a-Al₂O₃ slab with 7.2 surface OH per nm², reaction MoCl5 → MoCl4* + Cl* at a full inhibitor layer of (dimethylamino)dimethyl(3,3,3-trifluoropropyl)silane (bound by SiMe2(C2H4CF3)(NMe2) + H* → SiC5H10F3* + C2H7N; 1.8 per nm²), 1.11 nm² surface unit cell, gas-phase pressure of 10 Pa by transition-state theory on optB88-vdW//r2SCAN+rVV10 (remark: not checked against measurements; a product has no bond to the surface, and might desorb; a surface atom is drawn up, over an unknown barrier; an unconfirmed saddle; one patch of a glass that a learned potential made; other bonds change too; the product can fall back, so it assumes a further step that takes 1 s; the slab has a lower form; with estimated vibrations) -> log10 of the net rate per site in s⁻¹ at 250 °C, for this reaction in the absence of competing ones -3.0, log10 of the net rate per site in s⁻¹ at 400 °C, for this reaction in the absence of competing ones -3.4, log10 of the net rate per site in s⁻¹ at 550 °C, for this reaction in the absence of competing ones -5.1
a-SiO₂ slab with 4.1 surface OH per nm², reaction O-H* + MoO2Cl2 → O-MoO2Cl* + HCl at a full inhibitor layer of (dimethylamino)dimethyl(3,3,3-trifluoropropyl)silane (bound by SiMe2(C2H4CF3)(NMe2) + H* → SiC5H10F3* + C2H7N; 2.1 per nm²), 1.45 nm² surface unit cell, gas-phase pressure of 10 Pa by transition-state theory on r2SCAN+rVV10 (remark: not checked against measurements; an unconfirmed saddle; one patch of a glass that a learned potential made; the slab has a lower form; with estimated vibrations) -> log10 of the net rate per site in s⁻¹ at 250 °C, for this reaction in the absence of competing ones -4.1, log10 of the net rate per site in s⁻¹ at 400 °C, for this reaction in the absence of competing ones -3.4, log10 of the net rate per site in s⁻¹ at 550 °C, for this reaction in the absence of competing ones -2.9
bare Co(0001), reaction C4H9S* + H2 → BuSH + H* at a full inhibitor layer of butanethiol (bound by BuSH → C4H9S* + ½ H2; 6.1 per nm²), 1.47 nm² cell, gas at 10 Pa by transition-state theory on optB88-vdW//r2SCAN+rVV10 (remark: r2SCAN+rVV10 missed its lab check on layers' densities and losses; a higher saddle may lie on the way; a lower path may exist; the saddle may be that of another motion) -> log10 of the net rate per site in s⁻¹ at 150 °C, for this reaction in the absence of competing ones -13.5, log10 of the net rate per site in s⁻¹ at 250 °C, for this reaction in the absence of competing ones -9.4, log10 of the net rate per site in s⁻¹ at 350 °C, for this reaction in the absence of competing ones -6.8, log10 of the net rate per site in s⁻¹ at 450 °C, for this reaction in the absence of competing ones -5.2
hydrogen-terminated silicon (110) surface with one H atom on each topmost Si, reaction Si-H* + MoOCl4 → Si-MoOCl3* + HCl, 1.25 nm² surface unit cell, gas-phase pressure of 10 Pa by transition-state theory on optB88-vdW//r2SCAN+rVV10 (remark: r2SCAN+rVV10 missed its lab check on sticking probabilities; a lower path may exist; a spin crossing wasn't calculated; an electron probably moves on adsorption; its electronic state is in doubt) -> log10 of the net rate per site in s⁻¹ at 150 °C, for this reaction in the absence of competing ones -7.5, log10 of the net rate per site in s⁻¹ at 250 °C, for this reaction in the absence of competing ones -5.6, log10 of the net rate per site in s⁻¹ at 350 °C, for this reaction in the absence of competing ones -4.3, log10 of the net rate per site in s⁻¹ at 450 °C, for this reaction in the absence of competing ones -3.4
Mo(110), with half a layer of O in threefold hollows (2×1), reaction [C4H9S]* + MoCl5 → Cl* + [C4H9S]MoCl4 at a full inhibitor layer of butanethiol (bound by BuSH → C4H9S* + ½ H2; 5.0 per nm²), 1.82 nm² cell, gas at 10 Pa by transition-state theory on rev-vdW-DF2//r2SCAN+rVV10 (remark: not checked against measurements; an unconfirmed saddle; each molecule is taken to wait as the bound ion; the adsorbed precursor is ionized, so this holds only at about one per cell; the separated products may be too high; with estimated vibrations) -> log10 of the net rate per site in s⁻¹ at 250 °C, for this reaction in the absence of competing ones -5.4, log10 of the net rate per site in s⁻¹ at 400 °C, for this reaction in the absence of competing ones -4.4, log10 of the net rate per site in s⁻¹ at 550 °C, for this reaction in the absence of competing ones -3.7
amorphous HfO2 with 6.7 OH per nm², reaction O-H* + Si3H8 → O-SiH2(SiH3)* + SiH4, 1.19 nm² cell, gas at 10 Pa by transition-state theory on optB88-vdW//r2SCAN+rVV10 (remark: r2SCAN+rVV10 missed its lab check on sticking probabilities; one patch of a glass that a learned potential made; with estimated vibrations) -> log10 of the net rate per site in s⁻¹ at 150 °C, for this reaction in the absence of competing ones -6.9, log10 of the net rate per site in s⁻¹ at 250 °C, for this reaction in the absence of competing ones -6.0, log10 of the net rate per site in s⁻¹ at 350 °C, for this reaction in the absence of competing ones -5.4, log10 of the net rate per site in s⁻¹ at 450 °C, for this reaction in the absence of competing ones -4.9
clean W(110), reaction C8H20NSi* + H2O → SiMe2(nBu)(NMe2) + OH* at a full inhibitor layer of butyl(dimethylamino)dimethylsilane (bound by SiMe2(nBu)(NMe2) → SiC8H20N* + ½ H2; 2.0 per nm²), 1.48 nm² surface unit cell, gas-phase pressure of 10 Pa by transition-state theory on optB88-vdW//r2SCAN+rVV10 (remark: r2SCAN+rVV10 missed its lab check on layers' densities and losses; a higher saddle may lie on the way; the loss may only thin the layer) -> log10 of the net rate per site in s⁻¹ at 150 °C, for this reaction in the absence of competing ones -5.1, log10 of the net rate per site in s⁻¹ at 250 °C, for this reaction in the absence of competing ones -4.0, log10 of the net rate per site in s⁻¹ at 350 °C, for this reaction in the absence of competing ones -3.2, log10 of the net rate per site in s⁻¹ at 450 °C, for this reaction in the absence of competing ones -2.6
bare Pt(111), reaction C6H9* + H2 → hexyne + H* at a full inhibitor layer of 3-hexyne (bound by hexyne → C6H9* + ½ H2; 3.0 per nm²), 1.67 nm² cell, gas at 10 Pa by transition-state theory on r2SCAN+rVV10 (remark: this method missed its lab check on layers' densities and losses; the loss may only thin the layer) -> log10 of the net rate per site in s⁻¹ at 150 °C, for this reaction in the absence of competing ones -9.3, log10 of the net rate per site in s⁻¹ at 250 °C, for this reaction in the absence of competing ones -5.4, log10 of the net rate per site in s⁻¹ at 350 °C, for this reaction in the absence of competing ones -2.9, log10 of the net rate per site in s⁻¹ at 450 °C, for this reaction in the absence of competing ones -1.2
a-WO₃ surface (4.1 OH nm⁻²) representing the native oxide of tungsten, reaction Mo(MeCp)(CO)2(NO) → Mo(MeCp)(CO)(NO)* + CO (Mo(MeCp)(CO)2(NO) = dicarbonyl(methylcyclopentadienyl)(nitrosyl)molybdenum), 1.46 nm² surface unit cell, gas-phase pressure of 10 Pa by transition-state theory on rev-vdW-DF2//r2SCAN+rVV10 (remark: this method missed its lab check on sticking probabilities; a lower path may exist; one patch of a glass that a learned potential made; with estimated vibrations) -> log10 of the net rate per site in s⁻¹ at 150 °C, for this reaction in the absence of competing ones -9.3, log10 of the net rate per site in s⁻¹ at 250 °C, for this reaction in the absence of competing ones -7.8, log10 of the net rate per site in s⁻¹ at 350 °C, for this reaction in the absence of competing ones -6.8, log10 of the net rate per site in s⁻¹ at 450 °C, for this reaction in the absence of competing ones -6.0
native cobalt oxide, modelled as wurtzite CoO(0001) with 5.7 bridging OH/nm², reaction O-H* + Mo(PhEt)2 → O-Mo(PhEt)(PhEt·H)* (Mo(PhEt)2 = bis(ethylbenzene)molybdenum), 1.40 nm² surface unit cell, gas-phase pressure of 10 Pa by transition-state theory on optB88-vdW//r2SCAN+rVV10 (remark: r2SCAN+rVV10 missed its lab check on sticking probabilities; a lower path may exist; the product can fall back, so it assumes a further step that takes 1 s; this method nearly closes the oxide's gap; with estimated vibrations) -> log10 of the net rate per site in s⁻¹ at 150 °C, for this reaction in the absence of competing ones -10.9, log10 of the net rate per site in s⁻¹ at 250 °C, for this reaction in the absence of competing ones -11.5, log10 of the net rate per site in s⁻¹ at 350 °C, for this reaction in the absence of competing ones -12.0, log10 of the net rate per site in s⁻¹ at 450 °C, for this reaction in the absence of competing ones -12.3
non-crystalline Ta₂O₅ with 4.7 OH nm⁻², on which O-H* + MoO₂Br₂ → O-MoO₂Br* + HBr has taken place, reaction MoO2Br* + H2 → MoHO2* + HBr, 1.27 nm² surface unit cell, gas-phase pressure of 10 Pa by transition-state theory on rev-vdW-DF2//r2SCAN+rVV10 (remark: not checked against measurements; one patch of a glass that a learned potential made; the adsorbed and transition states count from slightly different forms of the surface; the precursor's own reaction is doubtful; the slab has a lower form) -> log10 of the net rate per site in s⁻¹ at 150 °C, for this reaction in the absence of competing ones -14.9, log10 of the net rate per site in s⁻¹ at 250 °C, for this reaction in the absence of competing ones -11.6, log10 of the net rate per site in s⁻¹ at 350 °C, for this reaction in the absence of competing ones -9.3, log10 of the net rate per site in s⁻¹ at 450 °C, for this reaction in the absence of competing ones -7.7
clean Ru(0001), reaction [C4H9S]* + SiH2(NEt2)2 → NEt2* + [C4H9S]SiH2(NEt2) (SiH2(NEt2)2 = bis(diethylamino)silane) at a full inhibitor layer of butanethiol (bound by BuSH → C4H9S* + ½ H2; 5.7 per nm²), 1.57 nm² surface unit cell, gas-phase pressure of 10 Pa by transition-state theory on optB88-vdW//r2SCAN+rVV10 (remark: not checked against measurements; from a constrained structure, not a true saddle; the final products' energy is unknown; with estimated vibrations) -> log10 of the net rate per site in s⁻¹ at 150 °C, for this reaction in the absence of competing ones -83.4, log10 of the net rate per site in s⁻¹ at 250 °C, for this reaction in the absence of competing ones -68.1, log10 of the net rate per site in s⁻¹ at 350 °C, for this reaction in the absence of competing ones -57.7